Within DFT (r2SCAN), SrCu2ZnAl [Imm2] is found to have a colour CIELAB (L*) of 89, a colour CIELAB (a*) of -2, a colour CIELAB (b*) of 9 and a colour CIELAB (C*) of 10.
Ca2InSn [P4/mmm] was studied in DFT (r2SCAN), where its quadrupole coupling size (In) equals 305 MHz, its highest NQR line (In) equals 50.8 MHz, its field gradient Vzz (Sn) equals -20.6 ×10²¹ V/m² and its field gradient's asymmetry (Sn) equals 0.00.